PET-OMat-S+D3(BJ) (machine-learned potential) gives ScBr2I (space group C2/m) a formation energy of -1.88 eV/atom.
PET-OMat-S (machine-learned potential) predicts that Hf2Ta2CN3 (space group P-3m1) has a formation energy of -1.32 eV/atom.
HSE06+D3 predicts that AuAsTe (space group Pca21) has a volume of 25.7 Å³/atom.
r²SCAN+rVV10 gives the (100) surface of cesium calcium manganese chloride (CsCaMnCl6) (space group C2) (d_slab = 3.5 Å) a largest spin moment on one atom of 3.628 μB.
HSE06 predicts that gallium aluminum arsenide (Ga2AlAs3) (space group P21) has a calculated widest gap near the Fermi level of 1.857 eV and a calculated gap between filled and empty levels of 1.857 eV.
r2SCAN predicts that N-site Si (SiN) (site 6 of 8) in zinc nitride (ZnN6) (space group C2) (1/48 substitution) has a calculated gap between filled and empty levels of 1.347 eV.
HSE06 predicts that the (001) surface of scandium chromium telluride (ScCr2Te4) (space group C2/m) (d_slab = 12.2 Å) has a net magnetic moment of 1.00 μB/atom.
HISS gives ZnAl2O4 spinel (space group Fd-3m) a calculated widest gap near the Fermi level of 7.245 eV and a calculated gap between filled and empty levels of 7.245 eV.
r2SCAN gives a neutral Ga-site vacancy (VGa) (4-fold site) in strontium zinc gallium germanide (Sr2Zn4Ga3Ge) (space group C222) (30 atoms/cell) a density of states within about 0.4 eV of the Fermi level of 0.331 states/eV per atom.
PBEsol gives neutral Ti on the Pd site (TiPd) (site 2 of 4) in YTi2Pd9 intermetallic (space group P4/mmm) (24 atoms/cell) a density of states within about 0.4 eV of the Fermi level of 0.521 states/eV per atom.
r2SCAN predicts that TaVCu intermetallic (space group Cmmm) has a density of states within about 0.4 eV of the Fermi level of 0.822 states/eV per atom and an energy of mixing from V2Cu and Ta2Cu in the Fmmm structure of 18.38 meV/atom.
MACE-MPA-0 (machine-learned potential) predicts that calcium niobium oxide (CaNbO3) (space group R3c) has a lowest optical phonon at the zone centre (negative if imaginary) of 144.3 cm⁻¹.